mono-H-terminated Si(100)-(2×1) (one H bonded to each dimer atom), etch step (*Ge)(*Si)(*SiH)SiH + HCl(g) → (*Ge)(*SiH)SiHCl + *SiH (HCl breaking the Si-Si back bond; Ge in place of one of the site's Si neighbours), 1.18 nm² supercell | HSE06-D3(BJ)//r2SCAN+rVV10 (remark: not checked against measurements) | adsorption energy before reaction (negative if bound) -0.22 eV